Calculated properties

Crystal, Space group, Case, Functional, Remark, Result
bixbyite indium sesquioxide, -, "silicon on the indium site paired with the oxygen self-interstitial (Si_In–O_i), charge +2, C1 symmetry, local vibrational mode: the 2nd highest of 5, mainly a stretch of O-Si", HSE06 at r2SCAN's lattice, "its lab check passed, but had no case like this", vibrational frequency in the harmonic approximation 735 cm^-1
low-cristobalite SiO2(101) (single-silanol coverage: 4.9 nm⁻²), -, "band of the Si-O stretch of O bonded to Hf and Si (mixed with the symmetric Hf-O stretch of O bonded to Hf and Si; the higher in wavenumber of 2 such; one mode per cell) at the reacting site after the step Hf-O-H* + SiH3(NiPr2) → Hf-O-SiH3* + HNiPr2 (earlier: HfCl4 binds at O-H and loses Cl as HCl, then H2O replaces the grafted group's Cl with OH, releasing HCl (three times)), computational cell 1.6 nm² in area", DFT-PBEsol, such values missed their lab check in r2SCAN+rVV10; the product may have lower forms, vibrational frequency in the harmonic approximation 1049 cm^-1
(0001) surface of β-Si3N4 bearing 6.0 NH2 and 6.0 NH per square nanometer, -, "band of the wag of NH2 bonded to Hf and Si (the highest in wavenumber of 3 such; one mode per cell) at the reacting site after the step N-HfCl3* + N2H4 → N-HfCl2(NHNH2)* + HCl (earlier: HfCl4 binds at N-H and loses Cl as HCl), computational cell 1.5 nm² in area", DFT-PBEsol, such values missed their lab check in r2SCAN+rVV10; the product may have lower forms, vibrational frequency in the harmonic approximation 873 cm^-1
alpha-gallium(III) nitride, -, "beryllium on the gallium site paired with silicon on the gallium site (Be_Ga–Si_Ga), charge 0, Cs symmetry, local vibrational mode: the 3rd highest of 9, mainly a stretch of N-Si", RPBE at r2SCAN's lattice, may lie within the host's longitudinal optical band, vibrational frequency in the harmonic approximation 761 cm^-1
"one-third dissociated H2S monolayer on zinc-blende ZnS(110) (one molecule per surface Zn, fragments SH and H)", -, "band of the bend of SH bonded to Zn (one mode per cell) at the reacting site before the step S-H* + HfCl4 → S-HfCl3* + HCl, computational cell 1.2 nm² in area", rev-vdW-DF2, -, vibrational frequency in the harmonic approximation 565 cm^-1
4H-SiC, P63mc, "B on Si's site next to O on C's site, 4H polytype, charge +1, Cs symmetry, local vibrational mode: the 2nd highest of 2, mostly of atoms other than the defect's B and O, in a phonon gap", DFT (r2SCAN), "its lab check passed, but had no case like this", vibrational frequency in the harmonic approximation 698 cm^-1; harmonic vibrational frequency with the defect's ¹¹B replaced by ¹⁰B 700 cm^-1; harmonic vibrational frequency with carbon-13 substituted for carbon-12 at a neighbouring site 1.64 Å from the defect's boron atom 688 cm^-1
amorphous InGaZnO4 with 6.9 OH per nm², -, "band of the O-H stretch of hydrogen-bonded OH bonded to Ga and In (one mode per cell) at the reacting site before the step O-H* + O-SiMe2(NMe2)* → (O)2SiMe2* + HNMe2 (earlier: SiMe2(NMe2)2 binds at O-H and loses NMe2 as HNMe2), 1.2 nm² cell", rev-vdW-DF2, "such values missed their lab check in r2SCAN+rVV10; one small patch, and a learned potential made the glass", vibrational frequency in the harmonic approximation 2365 cm^-1
"hydroxylated monoclinic HfO2(-111), with 2.3 terminal OH and 2.3 bridging OH per nm²", -, "band of the antisymmetric stretch of H bonded to Hf and Si (the lower in wavenumber of 2 such; one mode per cell) at the reacting site after the step O-H* + SiH3(NSi2H6) → O-SiH3* + disilazane, 1.3 nm² cell", r2SCAN+rVV10, such values missed their lab check in r2SCAN+rVV10; the product may have lower forms, vibrational frequency in the harmonic approximation 1482 cm^-1; ν̃_harm with H replaced by ²H 1058 cm^-1
Ir(111) with a (2×2) O adlayer at quarter-monolayer coverage in fcc hollows, -, "band of the skeletal bend at C bonded to three C and Ru (mixed with the skeletal bend at CH bonded to two C and Ru; the 3rd highest in wavenumber of 4 such; 2 modes per cell) at the reacting site after the step Ru(EtCp)2 → C14H17Ru* + H* (Ru(EtCp)2 dissociates at a C-H bond of an ethyl's CH3), computational cell 1.0 nm² in area", DFT-PBEsol, such values missed their lab check in r2SCAN+rVV10; the product may have lower forms, intensity-weighted ⟨ν̃_harm⟩ 587 cm^-1
clean Si(001)-2×1, -, "band of the Ge-Si stretch of SiH3 bonded to Ge (one mode per cell) at the reacting site after the step SiH4(g) → SiH3* + H* (at neighbouring atoms of two dimers in one row (bare Ge and bare Ge)), 2.4 nm² cell", r2SCAN+rVV10, the product may have lower forms, vibrational frequency in the harmonic approximation 352 cm^-1; ν̃_harm with H replaced by ²H 341 cm^-1
clean (110) surface of molybdenum, -, "band of the C-H stretch of CH3 bonded to Mo and Si (the lower in wavenumber of 2 such; 2 modes per cell) at the reacting site after the step SiMe3(NMe2) → SiMe3* + NMe2*, computational cell 1.1 nm² in area", DFT-PBEsol, such values missed their lab check in r2SCAN+rVV10; the product may have lower forms, intensity-weighted ⟨ν̃_harm⟩ 2420 cm^-1
"hydroxyl-terminated MgO(111) (bridging OH, 13.1 nm⁻²)", -, "band of the antisymmetric Hf-N stretch of N bonded to two C and Hf (mixed with the rock of CH3 bonded to N; one mode per cell) at the reacting site after the step O-H* + Hf(NMe2)4 → O-Hf(NMe2)3* + HNMe2, computational cell 0.9 nm² in area", rev-vdW-DF2, such values missed their lab check in r2SCAN+rVV10; the product may have lower forms, vibrational frequency in the harmonic approximation 482 cm^-1